First-principles data

crystal & space group & system & functional & remark & result \\
\hline
Ta2Nb3VGe4 & Amm2, No. 38 & - & r2SCAN meta-GGA & - & V/N 16 Å³ per atom \\
PdCuP2O7 & C2 & neutral O vacancy (site 1 of 4), 33-atom cell, from the pure elements & MACE-MPA-0 (machine-learned potential) & not the ground state & formation energy E_f 3.9 eV \\
GdCo2B2 & - & film with its surfaces parallel to the (101) planes, thickness ~10 Å, Pt replacing the outermost Co atoms & DFT (PBEsol) & - & workfunction 5.2 eV \\
ordered Sc0.1Ga0.1In0.6Al0.2N & C2, No. 5 & - & HSE12s & - & calculated VBM–CBM gap 1.7 eV \\
ordered Cd0.2Zn0.8Se0.4Te0.6 (11-20) & R3m, No. 160 & slab thickness = 6.3 Å & DFT (PBEsol) & - & surface formation energy 0.3 J/m^2 \\
Ti5Al2C2N & R-3m & Nb substituting for Ti (next to 3 C), 1 in 20 & vdW-DF-cx & - & electronic DOS in a window of about ±0.4 eV centered on the Fermi energy 0.385 states/eV per atom \\
CuInGe2O6 & R3, No. 146 & Cd dopant on a Cu site (Cd_Cu), 1/4 substitution & HSE06 hybrid DFT & doubtful: it includes the strain energy of another functional's geometry & ΔE_sub -0.3 eV \\
MgNi2P2 & I4/mmm, No. 139 & Fe dopant on a Ni site (Fe_Ni), 1/10 substitution & r2SCAN+rVV10 & - & ΔE_sub 0.5 eV \\
NaAg3ZrSe2S2 & Cmm2, No. 35 & - & MACE-MPA-0 (machine-learned potential) & - & K_0 31 GPa \\
ZrNbGa & P4/nmm, No. 129 & neutral Nb vacancy (V_Nb), 24-atom cell, chemical potentials of the pure elements & DFT-LDA & doubtful: it includes the strain energy of another functional's geometry & formation energy E_f 2.8 eV \\
Ag4Hg2SiGeS6Te2 & Pm & - & r2SCAN meta-GGA & - & V/N 25 Å³ per atom \\
AuSn2Sb & R3m, No. 160 & neutral Sn self-interstitial (Sn_i), 28-atom cell, chemical potentials of the pure elements & SevenNet-l3i5 (machine-learned potential) & doubtful: the cell, or its vacuum, may be too small for this result & formation energy E_f 0.6 eV \\
La3YSc2O9 & Cm, No. 8 & N dopant on an O site (N_O) (site 3 of 9), 1/27 substitution & DFT-LDA & - & net spin magnetisation per cell 1 μ_B; maximum local spin moment 0.740 μ_B \\
CsP2H3O6 & P-1 & Sb substituting for P (site 2 of 2), 1 in 4 & HISS & - & calculated largest E_g near the Fermi energy 6.250 eV; calculated occupied-unoccupied gap 6.250 eV \\
Ac2MnNiO6 & C2/m, No. 12 & neutral Ni vacancy (V_Ni), 40-atom host supercell & BEEF-vdW & - & calculated occupied-unoccupied gap 0.000 eV \\
Hf4SnSe9Te & Cm, No. 8 & 2D slab, 2 monolayers & HSE06+D3 & - & calculated direct gap E_g,dir 1.049 eV \\